B1 MgO, N at the O position paired with N at the O position, charge +3, spin 1/2, about C2v symmetry, nucleus: O with 6 Mg at 1.91 to 2.18 Å, 3.03 Å from the atom with the most spin, mean of 2 alike
functional: HSE06
¹⁷O A_iso: -1.47 MHz
uniaxial hyperfine constant b of the oxygen-17 nucleus (A∥ = a + 2b): -1.10 MHz
¹⁷O quadrupole coupling constant: -0.63 MHz
EFG asymmetry parameter η: 0.55
Voronoi spin population of the atom: 0.005 electrons
PAW-sphere p spin population of the atom: 0.004 electrons

hydroxylated monoclinic HfO2(001), with 7.6 bridging OH per nm², after adding 7.6 HF per nm², one impact of a neutral 50 eV Ar atom, incident along the normal, aimed at a point 0.1 Å from the highest Hf atom, on a line that passes 0.70 Å from F at the top and 1.99 Å from H at the top, slab at 0 K, depths below the host's highest atom, negative above it
functional: r2SCAN molecular dynamics
remark: the total energy wasn't well conserved; one trajectory, not a mean
PE gain (t = 174.6 fs): 20.88 eV
PE gain (t = 376.8 fs): 17.66 eV

an O vacancy with added H near the interface of amorphous ZrO2 on amorphous Al2O3, 0.1 Å into the amorphous Al2O3 from interface 1
functional: HISS
remark: one site in one model; a metastable level in HSE06; the passivant doesn't stay bonded at the defect; the defect moves or rebonds away from this site; a nearby site is lower; a lower state of another sort isn't counted; includes a wider rearrangement of the stack; the same calculation in HSE06 missed its lab check
+2/+1 trap level above the valence band edge of amorphous ZrO2: 3.01 eV

near-interface oxygen interstitial in a-HfO2/ML-WS2, 0.3 Å into the monolayer WS2 from interface 1, bonded to 3 Hf at charge +1, bonded to 3 Hf at charge -2
functional: HSE06+D3(BJ)
remark: one site in one model; includes a wider rearrangement of the stack; the defect moves or rebonds away from this site; not converged with the cell's size; its depth differs with its charge; this method missed its lab check; includes rebonding
ΔQ between the relaxed geometries of charge states 0 and -2: 16.8 amu^½ Å

gas-phase dissociation FeCpMe(CO)2⁻ → FeMe(CO)2⁻ + Cp
functional: ωB97M-V//ωB97X-D3(BJ)
remark: not checked against measurements; the double hybrid and the other functionals disagree; spin-contaminated
energy of dissociation at 0 K: 2.23 eV

inward O diffusion at Ru(10-10), initial state: most stable surface site, final state: most stable subsurface site down to 2.15 Å, moving atom: the most weakly adsorbed of 3 O per cell (4.3 nm⁻²), others remain adsorbed
functional: RPBE + harmonic transition-state theory on rescaled rev-vdW-DF2 geometries and vibrations
remark: not checked against measurements; rough, as the saddle is mainly a motion of other atoms; the saddle leads to a state with another adatom moved
log10 of the rate coefficient in 1/s at 200 °C: -23.2
log10 of the rate coefficient in 1/s at 300 °C: -16.8
log10 of the rate coefficient in 1/s at 400 °C: -12.3

cubic HfN in Fm-3m, no. 225, Fe diffusion by exchange with a vacancy, substitutional on the Hf site, paired with V_Hf
functional: optB86b-vdW on r2SCAN geometries
remark: not checked against measurements
vacancy–solute binding energy, positive for attraction: 0.01 eV

gaseous AlCl2(OSiMe3), name: dichloro(trimethylsiloxo)aluminium
functional: G0W0@ωB97X-D3(BJ)//ωB97X-D3(BJ)
remark: not checked against measurements
IE of occupied level 2, numbered from the top with degenerate levels merged: 12.0 eV
IE of occupied level 3, numbered from the top with degenerate levels merged: 12.3 eV
IE of occupied level 4, numbered from the top with degenerate levels merged: 12.6 eV
IE of occupied level 5, numbered from the top with degenerate levels merged: 12.6 eV
IE of occupied level 6, numbered from the top with degenerate levels merged: 12.7 eV
IE of occupied level 7, numbered from the top with degenerate levels merged: 13.1 eV